First-principles data

* elementary step RhCl(PF3)* → RhCl* + PF3* over Rh(111) in the presence of 4.0 preadsorbed CO species per nm², surface cell area 1.01 nm²: optB88-vdW//rev-vdW-DF2 (remark: this method puts whole depositions too far uphill) surface reaction energy ΔE, each adsorbate in its own cell -0.05 eV
* elementary step cyclo[CH2CH2CH2CH2CH2CH2]* → cyclo[CH2CH2CH2CH2CH2CH]* + H* on the N/Ti-terminated TiN(100) surface: optB88-vdW//rev-vdW-DF2 (remark: not checked against measurements) surface reaction energy ΔE, each adsorbate in its own cell 1.00 eV
* BHF* → BF* + H* on Ir(211): optB88-vdW//rev-vdW-DF2 (remark: not checked against measurements) surface reaction energy ΔE, each adsorbate in its own cell -1.40 eV
* H-passivated Si(100)-2×1 with each dimer atom bonded to one H, reaction Si-H* + GeCl4 → Si-Cl* + GeHCl3, 1.18 nm² supercell: optB88-vdW//r²SCAN+rVV10 (remark: not checked against measurements) reaction energy to the adsorbed products, relative to the separated reactants -0.78 eV, overall reaction energy, separated reactants to separated products -0.43 eV, desorption energy of the gaseous by-product 0.35 eV
* surface reaction C2(ad) → 2 C(ad) on the CoSi2(111) slab terminated by Si atoms: rev-vdW-DF2 (remark: not checked against measurements; the surface itself rearranges) surface reaction energy ΔE, each adsorbate in its own cell 1.54 eV
* the reaction cyclo[CH(SiCl2)CHCHCHCH]* → (Cp)* + SiCl2* on Si-terminated IrSi(011) (axes b < a < c): r²SCAN+rVV10//rev-vdW-DF2 (remark: not checked against measurements) surface reaction energy ΔE, each adsorbate in its own cell 0.39 eV
* amorphous SiO2 with 1.4 free OH per nm², ligand transfer O* + Hhfac → O-H* + hfac*, which hands hfac to a top Si atom (originally bonded to 4 O), 1.45 nm² cell: RPBE//r²SCAN+rVV10 (remark: not checked against measurements; one patch of a glass that a learned potential made; other bonds change too; the site is in a strained three-membered ring; the surface is metastable, as it has a lower form) energy of the product relative to the separated reactants -0.04 eV
* SiH2I* → SiH2* + I* on Mo(321): r²SCAN+rVV10//rev-vdW-DF2 (remark: not checked against measurements) surface reaction energy ΔE, each adsorbate in its own cell -2.22 eV
* Ru(0001) whose terrace holds 8.9 F atoms per nm², etch step *RuF3 + *F → RuF4(g) (the Ru is an adatom, and takes F from the terrace), 1.01 nm² surface cell: r²SCAN+rVV10 (remark: not checked against measurements; the path was followed in a higher electronic state) E_rxn to the adsorbed product state -0.69 eV
* reaction SiCH3* + H* → CH4* + Si* on Ru/Si-terminated CsCl-type RuSi(110): optB88-vdW//rev-vdW-DF2 (remark: not checked against measurements) surface reaction energy ΔE, each adsorbate in its own cell 0.38 eV
* the reaction CH3C(C)NCHCHN* → CH3CC* + NCHCHN* on Al/Ni-terminated NiAl(110): optB88-vdW//rev-vdW-DF2 (remark: not checked against measurements) surface reaction energy ΔE, each adsorbate in its own cell -0.04 eV
* reaction cyclo[CH(SiH3)CHCHCHCH]* → cyclo[CH(SiH2)CHCHCHCH]* + H* on Si-terminated hexagonal MoSi2(10-11): r²SCAN+rVV10//rev-vdW-DF2 (remark: not checked against measurements) surface reaction energy ΔE, each adsorbate in its own cell -1.15 eV
* reaction SiH2I2* → SiH2I* + I* on Si-terminated PtSi(011) (axes b < a < c) precovered with 6.3 Cl per nm², surface cell area 1.58 nm²: rev-vdW-DF2 (remark: not checked against measurements; the surface itself rearranges) surface reaction energy ΔE, each adsorbate in its own cell 0.28 eV
* amorphous WO3 with an OH density of 4.1 nm⁻², as a model of native W oxide, reaction O-H* + Ru(tmm)(CO)3 → O-Ru(CO)3(tmm·H)* (Ru(tmm)(CO)3 = tricarbonyl(trimethylenemethane)ruthenium) at a full inhibitor layer of butylphosphonic acid (bound by BuPO3H2 + OH* → PC4H10O3* + H2O; 1.4 per nm²), less one molecule per cell,, 1.46 nm² supercell: HSE06-D3(BJ)//r²SCAN+rVV10 (remark: not checked against measurements; one patch of a glass that a learned potential made) reaction energy to the adsorbed products, relative to the separated reactants -1.40 eV
* amorphous HfO2 with 6.7 OH per nm², reaction C5H9O2* + H* → tBuCOOH at a full inhibitor layer of pivalic acid (bound by tBuCOOH + OH* → C5H9O2* + H2O; 3.3 per nm²), 1.19 nm² cell: rev-vdW-DF2//r²SCAN+rVV10 (remark: r2SCAN+rVV10 missed its lab check on layers' densities and losses; one patch of a glass that a learned potential made) reaction energy ΔE, products fully separated 2.09 eV
* splitting of chemisorbed CH2N into adsorbed HCN and a hydrogen adatom on Si-terminated WSi2(112) with the tetragonal structure: rev-vdW-DF2 (remark: not checked against measurements; the surface itself rearranges) surface reaction energy ΔE, each adsorbate in its own cell 0.19 eV